First-principles data

| compound | symmetry | method | total (electronic + ionic) dielectric constant | experiment |
|---|---|---|---|---|
| hexagonal KTa3O5F6 | P-62m | r2SCAN | 26.3 | - |
| monoclinic Zr5Ti9S28 | P2/m | r²SCAN+rVV10 | 68.5 | - |
| orthorhombic GaTeCl | Pnnm | r²SCAN+rVV10 | 8.8 | - |
| rhombohedral BiFeO3 | R3c | PBE+U | 45.3 | static permittivity = 40 (300 K, at 9.4 GHz) |
| rhombohedral BaHSI | R3m | r²SCAN+rVV10 | 6.4 | - |
| Pb(N3)Br | Pnma | r²SCAN+rVV10 | 32.5 | - |
| cubic LiZnSb | - | r2SCAN | 18.2 | - |
| monoclinic Na2ZrCl6 | - | r2SCAN | 7.7 | - |
| monoclinic MgAlF5 | C2/c | r²SCAN+rVV10 | 7.3 | - |
| KLaF4 | P4/mmm | r2SCAN | 7.5 | - |
| monoclinic LiMgZn3P3 | Cm | r²SCAN+rVV10 | 14.9 | - |
| monoclinic Na5LuW4O16 | C2/m | r2SCAN | 6.6 | - |
| rhombohedral KIrS2 | R-3m | r2SCAN | 9.6 | - |
| rhombohedral RbIO3 | R3m | r²SCAN+rVV10 | 7.3 | - |
| hexagonal NaY3SiS7 | P63 | r²SCAN+rVV10 | 15.2 | - |
| LiBe2GaS4 | I-42m | r2SCAN | 7.6 | - |